amorphous InGaZnO₄, Zn atom (bonded to 4 O; 3.09 Å from the defect) at interstitial H (charge -1; as a hydroxyl; nearest metals Ga at 2.4 Å, Ga at 2.4 Å, Zn at 2.6 Å, Zn at 3.1 Å and Zn at 3.1 Å)
functional: r2SCAN
remark: such values missed their lab check; a learned potential made the glass; metals trap two of the electrons, and in HSE06 such forms are almost never as stable as charge +1; includes a lasting rearrangement of the glass
quadrupole coupling C_Q of ⁶⁷Zn: -8.6 MHz
field-gradient asymmetry η: 0.23